Simulation summary

Q: What does HSE06 give for a ZrTiSn(10-10) slab [P-62m] (19.3 Å thick)?
A: The density of states within about 0.2 eV of the Fermi level is 0.563 states/eV per atom.

In experiments on undoped SiO2 (quartz, P3121), the band gap is 9.0 eV (approximate).
Task: estimate the LC-ωPBE result for a substitutional selenium impurity at the silicon site (SeSi) (site 4 of 4) in silicon dioxide [C2] (12.5% Se substitution).
Answer: calculated widest gap near the Fermi level 11.40 eV and calculated gap between filled and empty levels 11.40 eV

Q: What does HSE06 give for a Ba2SeH2(10-11) slab [P-3m1] (10.4 Å thick)?
A: The calculated smallest direct gap is 2.860 eV.

Task: estimate the r²SCAN+D3(BJ) result for Se substituting for As (site 2 of 6) in In4Ga3As6Sb [Cm] (1 in 18).
Answer: calculated gap between filled and empty levels 0.000 eV

Task: estimate the r2SCAN result for CoPt2Ni4 [C2/m].
Answer: net moment 0.79 μB per atom

Q: What does MACE-MPA-0 (machine-learned potential) give for Nb3W13 [Amm2]?
A: The energy of formation is -0.04 eV per atom.

Q: What does WC give for a Ca4ZnAl(110) slab [P4/mmm] (7.8 Å thick) (remark: doubtful)?
A: The density of states within about 0.2 eV of the Fermi level is 0.829 states/eV per atom.

Q: What does optB88-vdW give for a substitutional lead impurity at the antimony site (PbSb) in Hf5GaSb3 [P63/mcm] (on 1 of 12 sublattice sites) (remark: doubtful: it includes the strain energy of another functional's geometry)?
A: The substitution energy is 0.88 eV.

Q: What does BEEF-vdW give for a MoFePtNi(100) slab [I-4m2] (7.2 Å thick) (remark: doubtful)?
A: The density of states within about 0.2 eV of the Fermi level is 1.071 states/eV per atom, the spin polarisation near the Fermi level is -16.23 % and the largest spin moment on one atom is 2.804 μB.

Q: What does r²SCAN+rVV10 give for Sc2FeC2 [C2/m]?
A: The density of states within about 0.2 eV of the Fermi level is 0.466 states/eV per atom, the spin polarisation near the Fermi level is -26.73 % and the largest spin moment on one atom is 1.800 μB.

Task: estimate the BLYP result for a (100)-oriented slab of Fe10Si (approximately 10 Å thick, with Ru on the outermost Fe sites).
Answer: net moment 1.92 μB per atom

Q: What does rev-vdW-DF2 give for a substitutional indium impurity at the silicon site (InSi) in SrPdAuSi2 [I-4m2] (on 1 of 10 sublattice sites)?
A: The density of states within about 0.4 eV of the Fermi level is 0.432 states/eV per atom.

Q: What does PBEsol give for CsRb3Au4 [R-3m]?
A: The elastic constant C33 is 30.20 GPa, the elastic constant C44 is 7.44 GPa, the Poisson's ratio (Hill average) is 0.275, the longitudinal speed of sound in a polycrystal is 1.925 km/s, the transverse speed of sound in a polycrystal is 1.073 km/s and the elastic Debye temperature is 110.3 K.

Task: estimate the r²SCAN+SOC result for a Hf2Ti3Ge4(010) slab [P21/c] (13.7 Å thick) (remark: doubtful: it includes the strain energy of another functional's geometry).
Answer: surface energy 2.18 J/m²

Task: estimate the PET-MAD-S 1.6 (machine-learned potential) result for V2Rh3 [Immm].
Answer: energy of formation -0.38 eV per atom

Q: What does HSEsol+SOC give for an ultrathin sheet of Hf2Pt3S7Se3 [Cm] (1-layer slab)?
A: The ionization potential is 6.00 eV.